Computed values

r²SCAN gives decohesion at a (111) layer of silicon atoms substituting for cobalt in CoSi<sub>2</sub> (Fm-3m, No. 225) (fluorite-type structure, 2.05 Si per nm² (1 per 4 primitive cells of the plane), neutral cell, cleaved between atomic planes 1.53 Å apart, Si outermost on both faces) (remark: not checked against measurements) a change in unrelaxed cleavage energy per Si atom with respect to the pristine crystal of -0.67 eV, a maximum traction under rigid separation of 29.8 GPa and a relative change in peak traction with respect to the pure crystal of -2.9 %.